Calculated properties

* amorphous InGaZnO4 of low density (5.24 g/cm³), 24 In atoms, defect-free, quenched sample 6: r²SCAN (remark: not checked against measurements; a learned potential made the glass) initial-state In 1s XPS shift (std. dev. over atoms) 0.27 eV, lowest In 1s binding energy relative to the mean over In atoms (initial state) -0.58 eV, most positive initial-state In 1s chemical shift from the average binding energy of these indium atoms 0.50 eV